When CsNiAsF₆ (space group C2, monoclinic) is calculated with r2SCAN+U, the shortest As–F distance is 1.85 Å, the shortest Ni–F distance is 1.94 Å and the shortest Cs–F distance is 2.96 Å. We ran r2SCAN on Hf4O (space group Fdd2) and found that its shortest Hf–O distance is 2.23 Å. We ran r2SCAN on La₈Au₂Zn (space group C2/m, monoclinic) and found that its shortest La–Au distance is 2.98 Å and its shortest La–Zn distance is 3.17 Å. We ran r2SCAN on RbMnRhAs₂ (space group I4̄m2, tetragonal) and found that its shortest Mn–As distance is 2.45 Å, its shortest Rh–As distance is 2.45 Å and its shortest Rb–As distance is 3.56 Å. When TaNb₆W (space group Amm2, orthorhombic) is calculated with r2SCAN, the shortest Nb–Nb distance is 2.82 Å, the shortest Nb–W distance is 2.83 Å and the shortest Ta–Nb distance is 2.83 Å. When ZrTi₂NiPd₃As₄ (space group Pm, monoclinic) is calculated with r2SCAN, the shortest Ni–As distance is 2.33 Å, the shortest Pd–As distance is 2.46 Å, the shortest Ti–As distance is 2.49 Å and the shortest Zr–As distance is 2.71 Å. When TaW (space group Cm, monoclinic) is calculated with r2SCAN, the shortest W–W distance is 2.74 Å and the shortest Ta–W distance is 2.76 Å. When Ca6Ag5In (space group Cmmm) is calculated with r2SCAN, the shortest Ca–Ag distance is 3.15 Å and the shortest Ca–In distance is 3.24 Å. We ran r2SCAN on YZrRu₂ (space group P4/mmm, tetragonal) and found that its shortest Zr–Ru distance is 2.81 Å and its shortest Y–Ru distance is 2.96 Å. When C₅H₃AgO₃ (space group P2₁/c, monoclinic) is calculated with r2SCAN+rVV10, the shortest H–C distance is 1.08 Å, the shortest C–O distance is 1.27 Å, the shortest C–C distance is 1.36 Å and the shortest Ag–O distance is 2.19 Å. When CsTcP (space group P4/nmm, tetragonal) is calculated with r2SCAN+rVV10, the shortest Tc–P distance is 2.34 Å and the shortest Cs–P distance is 3.60 Å. When LaPd₂Sn₂ (space group C2/m, monoclinic) is calculated with r2SCAN, the shortest Pd–Sn distance is 2.65 Å and the shortest La–Pd distance is 3.34 Å. We ran r2SCAN on MgTi₂Ir₂CuAl₂ (space group P4̄m2, tetragonal) and found that its shortest Cu–Al distance is 2.62 Å, its shortest Ir–Al distance is 2.62 Å, its shortest Ti–Ir distance is 2.63 Å and its shortest Mg–Ti distance is 2.68 Å. When V12NiGe3 (space group Pmmm) is calculated with r2SCAN, the shortest V–V distance is 2.21 Å, the shortest V–Ni distance is 2.60 Å and the shortest V–Ge distance is 2.61 Å. When SrRuSbO6 (space group P312) is calculated with r2SCAN, the shortest Ru–O distance is 1.96 Å, the shortest Sb–O distance is 1.99 Å and the shortest Sr–O distance is 2.54 Å. When Ce₃RuSn₆ (space group Cmcm, orthorhombic) is calculated with r2SCAN, the shortest Ru–Sn distance is 2.62 Å, the shortest Sn–Sn distance is 2.96 Å and the shortest Ce–Sn distance is 3.24 Å. When Cs₄Pm₃HoS₈ (space group R3̄m, rhombohedral) is calculated with r2SCAN+rVV10, the shortest Ho–S distance is 2.77 Å, the shortest Pm–S distance is 2.83 Å and the shortest Cs–S distance is 3.46 Å. We ran r2SCAN on RbAgH2 (space group I-42d) and found that its shortest Ag–H distance is 1.85 Å and its shortest Rb–H distance is 3.02 Å. When SrEuZnTe₃ (space group Cmcm, orthorhombic) is calculated with r2SCAN+rVV10, the shortest Zn–Te distance is 2.64 Å, the shortest Eu–Te distance is 3.22 Å and the shortest Sr–Te distance is 3.36 Å. We ran r2SCAN on Ti₃Mn₃Ge₂Si (space group P6̄2m, hexagonal) and found that its shortest Mn–Si distance is 2.41 Å, its shortest Mn–Ge distance is 2.52 Å and its shortest Ti–Ge distance is 2.68 Å. When C₁₄H₁₄CdN₆O₃S₂ (space group C2/c, monoclinic) is calculated with r2SCAN+rVV10, the shortest O–H distance is 0.97 Å, the shortest N–H distance is 1.01 Å, the shortest C–H distance is 1.08 Å, the shortest C–N distance is 1.17 Å, the shortest C–O distance is 1.24 Å and the shortest C–C distance is 1.38 Å. We ran r2SCAN on HfNb₂Co₉ (space group R3̄m, rhombohedral) and found that its shortest Co–Co distance is 2.37 Å, its shortest Hf–Co distance is 2.74 Å and its shortest Nb–Co distance is 2.76 Å. We ran r2SCAN+rVV10 on BiPd₂F₈ (space group C2/m, monoclinic) and found that its shortest Pd–F distance is 1.96 Å and its shortest Bi–F distance is 2.24 Å. When MnNi₂Pt₉ (space group P4/mmm, tetragonal) is calculated with r2SCAN, the shortest Ni–Pt distance is 2.69 Å, the shortest Pt–Pt distance is 2.72 Å and the shortest Mn–Pt distance is 2.74 Å.